r2SCAN on HSE06 geometries run on A-lanthanum oxide, Hf-O pair (Hf_La–O_i), charge +2, spin 1/2, about C1 symmetry, nucleus: La with 8 O at 2.34 to 3.03 Å, 2.77 Å from the atom with the most spin finished: Voronoi spin population of the atom = -0.006 electrons
r2SCAN ΔSCF on r2SCAN+rVV10 geometries run on Si(111) with a full monolayer of Cl, one bound to each top Si atom, surface Cl atom (bonded to Si; 3.3 Å above the adsorbate-free surface's top heavy atom) beside reacted ClF3 (split into Cl (on Si), 2 × F (on Si) and Cl2FSi (with Cl2Si from the slab, with no bond to the surface)), at a coverage of 0.87/nm² (remark: other products may be lower) finished: Cl 2p3/2 core ionization energy (relative to the vacuum level of the surface with no adsorbate, calibrated using one experimental peak) = 206.21 eV
PBEsol on HSE06 geometries run on rutile tin dioxide (space group P4_2/mnm), Nb-Zn pair (Nb_Sn–Zn_Sn), spin-1 center in the +1 charge state, symmetry close to C1 (remark: not a gapped ground state in this method) finished: net spin magnetization summed over all Nb sites = 0.00 electrons, net spin magnetization summed over all O sites = 2.04 electrons, net spin magnetization summed over all Sn sites = -0.05 electrons, net spin magnetization summed over all Zn sites = 0.01 electrons
ωB97M-V/SMD//B3LYP-D4 run on aqueous cleavage of the Si-O bond of SiF-O at a corner of the cube Si8O12, whose other corners bear H (a cluster model of SiO2) by H3PO4, microsolvated by 3 extra waters, 1 mol/L etchant, associative route (remark: this method missed its lab check) finished: G(adduct intermediate) − G(separated reactants) at 25 °C = 52.7 kJ/mol, ΔG‡ of TS2 (Si–O scission with 2 H transfers, 25 °C) measured from the separated reactants = 75.5 kJ/mol
HSE06 ΔSCF on r2SCAN+rVV10 geometries run on fluorinated (-111) face of monoclinic-phase HfO2 carrying 18.3 fluorine atoms per square nanometer, C atom (bonded to O and 2 C) of intact adsorbed acetone, at a coverage of 0.76/nm² (remark: its lab check passed, but had no case like this; the surface is metastable, as it has a lower form; a bond of the surface opens; less sure, as electrons probably drifted into a level that the hole pulls down) finished: C 1s core ionization energy (relative to the vacuum level of the surface with no adsorbate, calibrated using one experimental peak) = 295.37 eV
r2SCAN on HSE06 geometries run on monoclinic ZrO2 (space group P21/c), Si on Zr's site next to interstitial O, charge -1, spin 1/2, about C1 symmetry, nucleus: Zr with 7 O at 2.08 to 2.21 Å, 3.28 Å from the atom with the most spin (remark: this charge is never the stable one) finished: quadrupolar coupling constant of ⁹¹Zr = 32.3 MHz, Voronoi spin population of the atom = 0.000 electrons
transition-state theory with Eckart tunneling on PBE0-D3(BJ)//ωB97X-D3(BJ) run on MoF6 + HBr → MoBrF5 + HF (gas-phase protonolysis) (remark: the same calculation in ωB97M-V missed its lab check on rates; part of the path wasn't followed, so the barrier may be higher) finished: log10 k_HPL at 100 °C (k in cm³/molecule/s) = -25.2, log10 k_HPL at 200 °C (k in cm³/molecule/s) = -22.6, log10 k_HPL at 300 °C (k in cm³/molecule/s) = -20.8, log10 k_HPL at 400 °C (k in cm³/molecule/s) = -19.6
HSE run on anatase (titanium dioxide), In dopant on a Ti site (In_Ti) (remark: a further charge may be stable; not checked against measurements) finished: most positive stable charge = 2 e, lowest charge state that is stable = -1 e
harmonic transition-state theory on optB88-vdW//rev-vdW-DF2 run on MoOCl4 + SiI3 → MoOCl3 + SiClI3 reaction with all species adsorbed on Si-terminated Mo5Si3(110) (remark: the same calculation in rev-vdW-DF2 missed its lab check on barriers; a much lower path may exist; the path's real top is probably higher; only an estimate, as no saddle converged) finished: log10 of the forward rate constant in s⁻¹ at 200 °C, per site at unit coverages = -12.1, log10 of the forward rate constant in s⁻¹ at 300 °C, per site at unit coverages = -7.5, log10 of the forward rate constant in s⁻¹ at 400 °C, per site at unit coverages = -4.3
binary-encounter-Bethe (BEB) theory on G0W0 levels//ωB97X-D3(BJ) run on gaseous TiCl2(NMe2), name: dichloro(dimethylamido)titanium (remark: not checked against measurements) finished: electron-impact ionisation rate coefficient for Maxwellian electrons at kT = 2 eV = 4.8e-16 m³/s, electron-impact ionisation rate coefficient for Maxwellian electrons at kT = 3 eV = 3.9e-15 m³/s, electron-impact ionisation rate coefficient for Maxwellian electrons at kT = 5 eV = 2.6e-14 m³/s, electron-impact ionisation rate coefficient for Maxwellian electrons at kT = 10 eV = 1.3e-13 m³/s
r2SCAN+rVV10 run on H-covered diamond(111), neutral N atom on C's site, periodic cell with a 0.88 nm² cross section (remark: a carrier lies partly on the slab's underside; a state is metallic, and so sensitive to the k-mesh) finished: mean length of the N atom's bonds to the host (in the top atomic layer) = 1.54 Å, mean length of the N atom's bonds to the host (in the fourth atomic layer) = 1.56 Å, mean length of the N atom's bonds to the host (in the eighth atomic layer) = 1.56 Å
TASK run on O vacancy with added 2 F near the interface of SiO2 on Si0.75Ge0.25(001) strained to Si, 0.3 angstroms inside the Si0.75Ge0.25 from interface 1 (remark: one site in one model; shallow levels aren't counted; includes a wider rearrangement of the stack) finished: charge state with the lowest formation energy at every Fermi level in the Si0.75Ge0.25 gap = 0.00 e
ωB97M-V/SMD//B3LYP-D4 with no outer waters run on aqueous conversion of [Pb(HSO4)(H2O)5]⁺ (roughly octahedral, singlet, ligand bound by 1 sulfuryl O, protonated at sulfuryl O) to [Pb(HSO4)(H2O)3]⁺ (seesaw, singlet, ligand bound by 1 sulfuryl O, protonated at sulfuryl O), balanced by liquid water; ligand, in any protonation state: sulfate (remark: not checked against measurements) finished: Gibbs energy change under standard-state conditions at 25 °C = -9.5 kJ/mol
CCSD(T) with a fixed core hole on r2SCAN+rVV10 geometries run on gaseous 2,2,2-trifluoroethanol (CF3CH2OH), O atom (bonded to H and C), isolated molecule finished: O 1s binding energy shift relative to O bonded to 2 H in gas-phase H2O = 0.06 eV
rev-vdW-DF2 on r2SCAN+rVV10 geometries run on amorphous SiOₓ with x = 1.75 (modelled as Si40O70), reaction Si-Si + HBr → Si-Br + H-Si of one molecule with one Si-Si bond, at one 2.37 Å bond picked for a low transition state, with the attacked Si bonded to 3 O and 1 Si, and the leaving Si to 3 O and 1 Si at angles of 107°, 110° and 112° to the bond (remark: the same calculation in r2SCAN+rVV10 missed its lab check on reaction energies; the glass is a bond-switching model) finished: reaction energy ΔE referenced to the isolated molecule and the bare glass, negative if favorable = -0.67 eV
DD-PBE0 on HSE06 geometries run on corundum (alumina), interstitial W (W_i), charge +2, spin 1, about S6 symmetry, nucleus: Al with 6 O at 1.81 to 2.00 Å, 2.89 Å from the atom with the most spin, mean of 6 alike (remark: the isotropic part lacks core polarization) finished: ²⁷Al Fermi contact coupling A_iso = 4.42 MHz, b(²⁷Al) = (A_∥ − A_iso)/2 = 0.69 MHz